Computed values

* In3AlSb4 in Cm: GGA-PBEsol energy difference ΔE with respect to the Cm arrangement having 42% dissimilar-atom pairs 4.690 meV atom⁻¹